Calculated properties

a single V adatom on Al(111) was studied in transition-state theory on RPBE with r2SCAN+rVV10's prefactor (remark: the same calculation in r2SCAN+rVV10 missed its lab check on barriers), where its single-path hopping rate in the most favourable direction at 25 °C equals 1e+11 s⁻¹.
a single Pt adatom on two layers of pseudomorphic Ag on Pt(111) was studied in transition-state theory on PBEsol (remark: not checked against measurements; the added element's arrangement is assumed; only a scale, as the barrier is under 3 kT), where its single-path hopping rate in the most favourable direction at 25 °C equals 3.1e+11 s⁻¹, its single-path hopping rate in the most favourable direction at 100 °C equals 4.4e+11 s⁻¹, its single-path hopping rate in the most favourable direction at 250 °C equals 6.6e+11 s⁻¹ and its single-path hopping rate in the most favourable direction at 400 °C equals 8.2e+11 s⁻¹.